Task: estimate the r²SCAN result for MgYAg2 (P4/mmm).
Answer: elastic Debye temperature 239.0 K

Q: What does GGA-PBEsol give for GaBSb2 (R3m, #160)?
A: The elastic Debye temperature is 307.4 K.